r2SCAN+D3(BJ)-ATM+SOC run on Hf₅Ge₃ (No. 193) finished: mean density of states in a window of roughly ±0.4 eV centred on EF = 0.472 states/eV per atom
DFT (PBEsol) run on ordered Pb₄MgTe₀.₅S₂.₅Se₂ (No. 38) finished: harmonic average of the effective mass of holes over crystal directions = 0.233 m_e